{"compound": "Pt₂NiCuAl₂", "space_group": "R3m, rhombohedral", "system": "neutral missing Al atom (VAl) (site 1 of 2), supercell size: 24 atoms, reference: pure elements", "method": "vdW-DF2", "remark": "doubtful: it includes the strain energy of another functional's geometry", "formation energy [eV]": 1.5}
{"compound": "ordered Hf₀.₅Ti₀.₅NiSi", "space_group": "Pmn2₁, orthorhombic", "system": "neutral missing Hf atom (VHf), supercell size: 24 atoms, reference: pure elements", "method": "GGA-PBEsol", "formation energy [eV]": 4.1}